[hybrid DFT (HSE06)] alpha-quartz SiO2 (space group P3221), Ge on Si's site next to interstitial O, charge +2, spin 1, about C1 symmetry, nucleus: O with 2 Si at 1.57 to 1.65 Å, 3.32 Å from the atom with the most spin: ¹⁷O Fermi contact term = -4.06 MHz, anisotropic part b of the ¹⁷O hyperfine interaction (A∥ = a_iso + 2b) = -1.55 MHz, nuclear quadrupole coupling constant of ¹⁷O = -5.03 MHz, quadrupolar asymmetry parameter η_Q = 0.35, Voronoi atomic spin population ρ = 0.015 electrons, s contribution to the site's PAW-sphere spin magnetisation = 0.001 electrons
[PBEsol on HSE06 geometries] monoclinic HfO2, Co in an interstitial position, charge +3, spin 1, about Ci symmetry, nucleus: O with 1 Co at 1.82 Å and 3 Hf at 2.18 to 2.24 Å, 1.82 Å from the atom with the most spin, mean of 2 alike (remark: another electronic state than HSE06's): ¹⁷O Fermi contact term = -2.50 MHz, anisotropic part b of the ¹⁷O hyperfine interaction (A∥ = a_iso + 2b) = -5.41 MHz, nuclear quadrupole coupling constant of ¹⁷O = -4.14 MHz, Voronoi atomic spin population ρ = 0.059 electrons